Compound & Symmetry & System & Method & Remark & Result \\
\hline
Nb$_3$CuAu$_2$Zn$_6$ & No. 65 & uniaxial strain ε = -3.6% along [010] & r²SCAN & without LO-TO splitting & highest optical phonon frequency at Γ 242 cm⁻¹ \\
Li2RaGeSe4 & I-42m & -1.6% biaxial strain in the (001) plane & r²SCAN & - & min. optical phonon freq. at Γ (imag. as negative) 54.46 cm⁻¹ \\
MgZrIrIn & No. 216 & +3% (001) biaxial strain, out-of-plane dimension fixed & PET-OMat-S (machine-learned potential) & - & strain-induced change in total energy 25.36 meV/atom; ⟨σ$_∥$⟩ (tension positive) 6.946 GPa \\
ordered YGa$_{1.5}$Al$_{1.5}$ & No. 47 & - & HSE12s & doubtful: the k-mesh, or the interpolation on it, may be too coarse & electronic density of states near the Fermi level (within about 0.2 eV) 0.390 states/eV per atom \\